Simulation summary

| crystal | space group | case | theory | result |
|---|---|---|---|---|
| monoclinic Nb10Mo(001) slab | #12 | 18.5 Å thick film | SG4 | work function 3.73 eV |
| monoclinic SrCa4S5(010) slab | #12 | 8.1 Å thick film | r²SCAN | surface energy 0.98 J/m² |